With HSE06 hybrid DFT, we obtain for interstitial hydrogen in amorphous indium zinc oxide (In:Zn = 1:2) (156-atom supercell, sample 6, E_F at the CBM, referenced to ½H2) (remark: a learned potential made the glass; not checked against measurements; includes a lasting rearrangement of the glass) a formation energy at the most stable site (charge -1, as a hydroxyl beside two trapped electrons) of 0.61 eV.
With DD-PBE0, we obtain for amorphous indium tin zinc oxide (In:Sn:Zn = 3:1:2 in atomic ratio) with interstitial hydrogen (145-atom supercell, sample 6, E_F at the CBM, referenced to ½H2) (remark: a learned potential made the glass; not checked against measurements) a formation energy at the most stable site (charge +1) of -0.96 eV and a formation energy at the most stable site (charge -1, counting only the hydride at -1) of 0.73 eV.